Calculated properties

Within PET-OMat-S (machine-learned potential), CaLaPd<sub>2</sub>As<sub>2</sub> (P-3m1) (uniaxial [11-20] strain of +3.6%, laterally clamped) is found to have a lowest ω<sub>opt</sub>(Γ) (< 0 if imaginary) of 56.94 cm^-1. Sr2Mg2PdPtSi4 (C222) (+1.5% biaxial strain in the (100) plane) was studied in r2SCAN, where its lowest ω<sub>opt</sub>(Γ) (< 0 if imaginary) equals 73.63 cm^-1. NiAgTe (F-43m) was studied in PBEsol, where its lowest ω<sub>opt</sub>(Γ) (< 0 if imaginary) equals 118.7 cm^-1, its EPC constant λ equals 0.356 and its electron mean free path at 300 K equals 7.149 nm. ScInSb<sub>2</sub>S<sub>6</sub> (R3m) (-3% isotropic strain within the (0001) plane) was studied in rVV10, where its lowest ω<sub>opt</sub>(Γ) (< 0 if imaginary) equals 20.06 cm^-1. Ga<sub>2</sub>TeS (R3m) was studied in HSE06, where its lowest ω<sub>opt</sub>(Γ) (< 0 if imaginary) equals 71.38 cm^-1. Within PBEsol, CsMg<sub>4</sub>Bi<sub>3</sub> (P4/mmm) is found to have a lowest ω<sub>opt</sub>(Γ) (< 0 if imaginary) of 40.95 cm^-1. Zr<sub>2</sub>AgGa (P4/mmm) was studied in r2SCAN, where its lowest ω<sub>opt</sub>(Γ) (< 0 if imaginary) equals 104.1 cm^-1. VNbC<sub>2</sub> (Pmm2) was studied in MACE-MPA-0 (machine-learned potential), where its lowest ω<sub>opt</sub>(Γ) (< 0 if imaginary) equals 133.1 cm^-1. CdCN<sub>2</sub> (cadmium cyanamide) (I-42d) was studied in r2SCAN, where its lowest ω<sub>opt</sub>(Γ) (< 0 if imaginary) equals 24.95 cm^-1. Within rVV10, ZrNb2ReS8 (P3m1) is found to have a lowest ω<sub>opt</sub>(Γ) (< 0 if imaginary) of 14.43 cm^-1. Within r2SCAN, LaZn2P2 (I4/mmm) (on the lattice of LaCu2P2) is found to have a lowest ω<sub>opt</sub>(Γ) (< 0 if imaginary) of 103.2 cm^-1. RbPtO<sub>6</sub>Cl (P312) (uniaxial strain ∥ [0001]: -0.5%) was studied in r2SCAN, where its lowest ω<sub>opt</sub>(Γ) (< 0 if imaginary) equals 68.56 cm^-1, its mean high-frequency relative permittivity equals 4.251, its mean long-wavelength refractive index equals 2.062 and its Δn (n<sub>e</sub> − n<sub>o</sub>) equals -0.671.